Simulation summary

ordered AuGa0.5Al0.5O2 (Pmma)
functional: r2SCAN+D3(BJ)-ATM
theoretical Eg^dir: 0.703 eV

YScInN3 (I4mm)
functional: HSE
theoretical Eg^dir: 1.760 eV